## rock-salt HfC [Fm-3m, cubic], Gd_{Hf} center, substituted fraction x = 1/16
PBEsol results
average DOS within approximately ±0.4 eV of the Fermi level: 0.163 states/eV per atom
spin polarisation near the Fermi level: 0.35 %
M_tot per cell: 6.883 μB
largest local spin magnetic moment μ_spin: 6.813 μB

## ordered TiPdIn0.5Ga0.5 [P-6m2, hexagonal], V_{Ga}[0] center, 36 atoms/cell
optB86b-vdW results
average DOS within approximately ±0.4 eV of the Fermi level: 0.768 states/eV per atom